Simulation summary

Bi2O2Te (I4/mmm) | MN12-SX | calculated smallest direct gap 1.768 eV
ordered TiS0.2Se1.8 (P3m1) | r2SCAN (remark: doubtful: it includes the strain energy of another functional's geometry) | energy of formation -1.32 eV/atom
Ni5Ti (Cmmm) | MEAM (force field) | lowest optical phonon at the zone centre (negative if imaginary) 150.7 cm⁻¹
InB6N4P3 (Imm2) | MS-PBEl (remark: doubtful: it includes the strain energy of another functional's geometry) | energy of formation -0.16 eV/atom
cubic double perovskite AlO6Sr2Ta, +0.5% isotropic strain within the (110) plane | r2SCAN | onset of strong absorption (10 per μm) 4.848 eV | reflectance at 589 nm 12.64 % | refractive index at 589 nm 2.103 | extinction coefficient at 589 nm 0.000 | refractive index at 193 nm 1.643 | extinction coefficient at 193 nm 0.792
IrRu3 (Pmm2) | PBEsol | calculated band gap 0.00 eV
O6PtSnSr2 (Fm-3m) | PBEsol (remark: without LO-TO splitting) | top optical phonon 822 cm-1
AlLiMg2Se4 (I-42m) | HSE06 | energy of formation -1.33 eV/atom
Al5NiPtRu3 (P4mm), +3% shear, axes [001] and [100] | HSEsol+SOC | calculated band gap 0.00 eV
AlMn4W (F-43m) | r2SCAN (remark: doubtful) | net moment 0.85 μB/atom
Hf3Se4Te2 (C2/m) | OFR2 (remark: doubtful: it includes the strain energy of another functional's geometry) | energy of formation -1.26 eV/atom
CCr2PtW (P4/mmm) | HSE03 | net moment 0.00 μB/atom
CoIrPdY4 (P2/m) | PBEsol | elastic Debye temperature 255.7 K
Fe5MnNi (R3m) | MACE-MPA-0 (machine-learned potential) | energy of formation 0.07 eV/atom
CdMgSi2Sr (P42/mmc) | PBEsol | density 4.262 g/cm³ | mean distance to the nearest neighbour 2.719 Å | lattice constant a 4.437 Å | lattice constant c 11.10 Å | mean distance from the Cd site to its 4 nearest neighbours 2.722 Å
CaO3Zr (I4/mcm) | HSE06 | calculated smallest direct gap 5.428 eV
Ag4SiGeS6 (Cm), at 8 GPa | DD-RSH-CAM | calculated band gap 2.36 eV
Pd2PtTl (P4/mmm) | PBEsol | density of states within about 0.2 eV of the Fermi level 0.891 states/eV per atom | mean Fermi velocity 3.320 10⁵ m/s
Co4CuNi2Pt (P4mm) | MACE-MPA-0 (machine-learned potential) | shear modulus (Hill average) 101.8 GPa | Young's modulus (Hill average) 260.7 GPa | elastic constant C11 363.5 GPa | elastic constant C12 84.17 GPa | elastic constant C13 157.4 GPa | elastic constant C33 260.6 GPa
CrPt2Al (P4/mmm) | PBEsol | longitudinal speed of sound in a polycrystal 4.942 km/s | transverse speed of sound in a polycrystal 2.688 km/s | elastic Debye temperature 367.9 K
InSn (P-6m2) | PBEsol | energy of formation 0.01 eV/atom
Mo2NbTe6 (C2/m) | r²SCAN+rVV10 | density of states within about 0.2 eV of the Fermi level 0.302 states/eV per atom
ordered Si0.5Ge0.4Sn0.1 (Imm2), external pressure of 4 GPa | HSE06 | longest distance from Ge to its first shell of neighbours 2.542 Å | change in volume -4.407 %
Al3InP3Sb (Pmm2), +2% [001] uniaxial strain, lateral dimensions fixed | HSE06@PBE | calculated smallest direct gap 1.548 eV